Compound & Space group & System & Functional & Remark & Result \\
\hline
rhombohedral Sc$_2$InSe & R-3m & - & SevenNet-0 (machine-learned potential) & doubtful: it relaxed to a cell whose proportions differ from the given one's by over 8% & volume 22.5 A^3/atom \\
monoclinic ordered Mg$_{0.25}$Cd$_{0.75}$Te & Pm & neutral v$_{Mg}$, periodic cell with 32 atoms & r2SCAN meta-GGA & - & average displacement of first-nearest-neighbor atoms away from the defect site -0.200 Å; maximum atomic displacement in the host lattice 0.251 Å \\
Na4LiI5 & Immm & - & r2SCAN meta-GGA & - & volume 32.5 A^3/atom \\
RuIr3 & R-3m & (10-10) surface, 7.8 Å film & r2SCAN meta-GGA & - & electronic DOS in a window of about ±0.2 eV centered on the Fermi energy 1.188 states/eV per atom \\
triclinic ordered Zr$_{0.5}$Ti$_{0.5}$VSi$_4$ & P1 & neutral N$_{i}$, 36-atom cell, chemical potentials of the pure elements & r2SCAN+rVV10 & doubtful: it includes the strain energy of another functional's geometry & formation energy E$_f$ 0.27 eV \\
Ni2VS4 & Imma & In substituting for Ni (4-fold site), 1 in 8 & PBEsol+DMFT & - & maximum PM-phase persistent d-shell moment 0.523 μ_B; largest instantaneous d-electron local moment 1.893 μ_B \\
(100) tetragonal CuAsO$_4$ surface & I4$_1$md & d$_{slab}$ = 9.5 Å & r2SCAN meta-GGA & - & ⟨d$_{NN}$⟩ 1.811 Å; separation of the film's two opposite outermost atomic planes 8.833 Å; minimum distance between any two atoms 1.734 Å \\
triclinic ordered Zn$_{2.5}$Cd$_{0.5}$BPO$_7$ & P1 & - & HSE06 hybrid DFT & doubtful: it includes the strain energy of another functional's geometry & ΔE$_{mix}$ vs. Cm Zn$_3$BPO$_7$ and Cm Cd$_3$BPO$_7$ 0.942 meV/atom \\